Calculated properties

r2SCAN+rVV10 predicts that Be2Zn3Se4Te (space group R3m) has an electron effective mass of 0.17 m_e.
HSE06 hybrid DFT gives ScBiOS2 (space group Ima2) (remark: doubtful) an electron effective mass of 0.31 m_e.
r2SCAN+D3(BJ)-ATM predicts that Cd2Zr3O8 (space group C2/m) has an electron effective mass of 0.49 m_e.
WC predicts that Sc2SbAsSe6 (space group Pm) has an electron effective mass of 0.79 m_e.
vdW-DF2 predicts that GaAlSe2 (space group P-6m2) has an electron effective mass of 0.12 m_e.
r2SCAN meta-GGA gives AgMgCuSe2 (space group P2/c) an electron effective mass of 0.35 m_e.
GGA-PBEsol gives CsRbCaI4 (space group I4mm) an electron effective mass of 0.58 m_e.
GGA-PBEsol gives In2AuAlSb2P2 (space group P1) an electron effective mass of 0.07 m_e.
r2SCAN+D3(BJ)-ATM predicts that Mg4SiGeO8 (space group I-4) has an electron effective mass of 0.40 m_e.
r2SCAN meta-GGA predicts that Cs3KRb2Au3F3 (space group Cm) has an electron effective mass of 0.50 m_e.
GGA-PBEsol predicts that SrZnOTe (space group P63mc) has an electron effective mass of 0.18 m_e.
vdW-DF-cx gives NaAlSiO4 (space group I-4) an electron effective mass of 0.47 m_e.